According to mBEEF, CoSrSi (P4/nmm, no. 129) has a calculated band gap of 0.00 eV.
At the r2SCAN+rVV10 level, the (010) surface of Pd3Sb2 (Ibam) (10.9 Å film) shows a specific surface energy of 0.86 J m⁻².
At the rev-vdW-DF2 level, the point defect Zn_Mg (site 1 of 3) in AlMg5Ca6 (C2/m, no. 12) (site fraction 1/10) shows a DOS near EF (about ±0.4 eV) of 0.747 states/eV per atom.
According to PBEsol, the point defect Ta_Sn^{0} in Sn2Ta (I4/mcm, no. 140) (in the tin-rich limit, using a cell of 24 atoms) has an energy of formation of 1.54 eV.
According to rMS-RPBEl, AgAuSr (P-6m2, no. 187) has a calculated band gap of 0.00 eV.
According to SG4, H substituting for N (next to 2 W and 3 Zr) in ZrWN2 (P-6m2) (1 in 16) has a DOS near EF (about ±0.4 eV) of 0.367 states/eV per atom.
At the rev-vdW-DF2 level, Bi substituting for Te (site 2 of 2) in Pt3SSe3Te2 (Cm) (1 in 12) shows a DOS near EF (about ±0.4 eV) of 0.255 states/eV per atom.
According to PBEsol, the Ru3Ti5 (110) surface (P4/mmm, no. 123) (6.5 Å thick) has a calculated band gap of 0.00 eV.
At the r2SCAN level, the point defect V_Pd^{0} in Al4CuPdCa2 (Amm2, no. 38) (supercell of 32 atoms) shows an avg. 1NN radial relaxation around the defect (+ outward, − inward) of -0.035 angstrom and a largest displacement of a host atom of 0.186 angstrom.
According to r2SCAN+rVV10, the point defect V_Pd^{0} (site 1 of 2) in Pd4FeTi (Cmmm, no. 65) (supercell of 36 atoms) (remark: doubtful) has a DOS near EF (about ±0.4 eV) of 0.640 states/eV per atom, a spin polarization around the Fermi energy of -43.00 %, a total magnetization of the cell of 17.56 μB and a largest single-site spin moment (m_max) of 3.169 μB.
At the HSE06 level, the (010) surface of Ba2AuN2 (C2/c) (6.4 Å film) shows a DOS near EF (about ±0.2 eV) of 0.554 states/eV per atom.
At the r2SCAN level, the (100) surface of KNi2Sb2P2 (Immm) (12.6 Å film) shows a specific surface energy of 0.84 J m⁻².